DFT results

Compound; Space group; Case; Method; Remark; Result
Ta6AgAu; P4/mmm, no. 123; -; EAM (force field); -; volume 18.3 Å³ per atom
Ba2PtFeZn6; Fm-3m, no. 225; under 4 GPa pressure; MGGAC; -; DOS within ~0.2 eV of EF 0.460 states/eV per atom
Lu2Zn3Si; Fmmm, no. 69; with the lattice vectors of Sc2Zn3Si; r2SCAN+SOC; -; calculated Eg 0.00 eV
NaCdF3; Pm-3m, no. 221; -; DD-r2SCANH; -; calculated Eg 7.67 eV
FeNiSb; P-62m, no. 189; -; MACE-MPA-0 (machine-learned potential); not the ground state; bulk modulus 114 GPa
PtCo4Ni3; P3m1; -; PBEsol; without LO-TO splitting; highest Γ-point phonon frequency 299 cm-1
Ba3Sr3Ir3Al2Ga; Cm, no. 8; uniaxial [010] strain of -0.8%; HSE06; -; calculated Eg 0.00 eV
Ta4Mo3; R3m, no. 160; -; EAM (force field); -; volume 16.9 Å³ per atom
TaMn2Ga; P4/mmm, no. 123; (001) in-plane biaxial strain of +2.4%; PET-OMat-S (machine-learned potential); -; volume 13.9 Å³ per atom
C2H6Cd; P21/c; at 1 GPa; vdW-DF; doubtful; hole effective mass (harmonic mean over directions) 3.655 m_e
1T''-VTe2; C2/m, no. 12; -; HSE06+D3(BJ); -; calculated Eg 0.00 eV
Cd2Hg3Se2TeS2; Pm, no. 6; under 3 GPa pressure; r2SCAN; -; "longest center-to-vertex distance in the Te coordination polyhedron 2.851 angstrom; volumetric change -6.043 %"
C15 ZrMn2; Fd-3m, no. 227; -; PBEsol; -; "DOS within ~0.2 eV of EF 1.094 states/eV per atom; spin polarisation of the electronic states near the Fermi level 36.40 %"
Ta3W2Co; Cmmm; -; PBEsol; -; net spin moment 0.13 μB/atom
BaBF5; Pmn21, no. 31; (001) in-plane biaxial strain of +1.5%; HSE06; -; calculated Eg 9.73 eV
La3AuN3; P4/mmm, no. 123; uniaxial [100] strain of +2.25%; SOGGA; -; "DOS within ~0.2 eV of EF 0.263 states/eV per atom; total energy per atom referenced to zero strain 4.170 meV atom⁻¹; σ (uniaxial, tension positive) 3.449 GPa"
FrKNaP; P-3m1, no. 164; -; PBEsol; -; elastic constant C44 3.34 GPa
Au2LiSb; P4/mmm, no. 123; -; PET-MAD-S 1.6 (machine-learned potential); without LO-TO splitting; highest Γ-point phonon frequency 380 cm-1
V5Te4; I4/m, no. 87; -; PBEsol+DMFT; -; calculated Eg 0.00 eV
C10H10Cl2N2Pd; C2/m, no. 12; -; r2SCAN+SOC; -; calculated Eg 2.54 eV
Y2ScNi9; R-3m, no. 166; under 6 GPa pressure; PBEsol; -; "a-axis lattice constant 4.770 angstrom; c lattice constant 23.74 angstrom; ρ_calc 7.998 g/cc; mean nearest-neighbour distance 2.467 angstrom; shortest bond length from Ni to its first coordination sphere 2.365 angstrom; longest center-to-vertex distance in the Ni coordination polyhedron 3.067 angstrom"
Ti2WMoS8; Pmm2, no. 25; -; r2SCAN+rVV10; -; volume 18.7 Å³ per atom
Y8Fe; P-62m; -; SevenNet-l3i5 (machine-learned potential); -; bulk modulus 45 GPa
Ac2SeTeH2; P-3m1; -; PBEsol; -; me* 0.29 m_e
MgHgMn2Te4; R3m; -; r2SCAN; not the ground state; "hole effective mass (harmonic mean over directions) 0.254 m_e; max. atomic spin moment ms 4.617 μ_B"
VWMoSe6; P3m1, no. 156; -; LDA; doubtful; ΔEf -0.69 eV per atom
C28H12F4N4O2S2; P-1; at 4 GPa; r2SCAN+D3(BJ); doubtful: the cell isn't fully relaxed; hole effective mass (harmonic mean over directions) 0.863 m_e
Sr2PbO4-type Cd2SnO4; -; -; r2SCAN+rVV10; doubtful: it includes the strain energy of another functional's geometry; ΔEf -1.66 eV per atom
Hf5TeS3; Cm, no. 8; -; PBEsol; -; ΔEf -1.10 eV per atom
In2Br3I3; P-6, no. 174; under 3 GPa pressure; MACE-MPA-0+D3(BJ) (machine-learned potential); -; volume 30.0 Å³ per atom
Sc2NbMo3; R-3m; -; mBEEF; -; volume 18.4 Å³ per atom
YFe2GeP; I4mm, no. 107; -; HSE06; -; calculated Eg 0.00 eV